Simulation summary

Compound; Space group; Case; Functional; Volume [Å³ per atom]
Ca₂Au; Cmce; ε_[100] = +1%, uniaxial; DFT (PBEsol); 32.6